Simulation summary

## SnGe (space group P6₃mc)
GFN1-xTB (tight binding) results
energy relative to the Amm2 structure: 223.3 meV/atom

## TaCoNi2 (space group I4/mmm)
RPA@r2SCAN results
energy relative to the Amm2 structure: 29.38 meV/atom